DFT results

| crystal | space group | system | functional | remark | result |
|---|---|---|---|---|---|
| YSi | Cmcm | carbon substituting for silicon (CSi) | RPBE | not checked against measurements | formation energy above that of the most favorable C site, at the Y-rich extreme where the formation energy of a native defect falls to zero 0.00 eV; formation energy above that of the most favorable C site, at the Si-rich extreme where the formation energy of a native defect falls to zero 2.44 eV; ΔE$_{f}$ relative to the most stable C site (midpoint chemical potentials) 0.83 eV |
| the reaction CH3CCHCCH2* → CH2CCHCCH2* + H* on Si-terminated PtSi(011) (axes b < a < c) | - | - | r2SCAN+rVV10//rev-vdW-DF2 | not checked against measurements | Δ$_{r}$E for separately adsorbed species 0.53 eV |